DFT results

crystal, symmetry, functional, remark, energy of mixing from Ni3Ge and Ni3Ga in the Pm-3m structure [meV/atom]
Ni9GaGe2, P-3m1, DFT (LDA), doubtful: it includes the strain energy of another functional's geometry, -2.218
Ni9Ga2Ge, P-3m1, mBEEF, doubtful: it includes the strain energy of another functional's geometry, -2.265